Computed values

compound, symmetry, case, method, remark, "change in the relaxed work of separation per La atom (its segregation energy from the crystal to the new surface, negative if it embrittles) [eV]", relative change in the relaxed work of separation (from the pure crystal's) [%]
Ir (iridium), Fm-3m, "(111) cleavage through a layer of substitutional La on Ir sites, 1 La per 4 primitive in-plane unit cells (planar density 3.91 × 10¹⁴ cm⁻²), electrically neutral cell, fracture plane between layers initially 2.22 Å apart", DFT-r2SCAN, this method missed its lab check; r2SCAN probably overstates the clean faces' magnetism, -4.24, -52.6